Computed values

We ran r²SCAN on the Σ11 (113)[1-10] symmetric tilt grain boundary in fcc Cu (pulled along its normal at 0 K with the lateral lattice held, 22-site bicrystal 2.5 Å across at its narrowest with boundaries 12 Å apart) (remark: not checked against measurements; too small to tell from the scatter between runs) and found that its change in the ideal tensile strength from the perfect crystal's (that being pulled the same way in its smallest cell) is -3.2 %.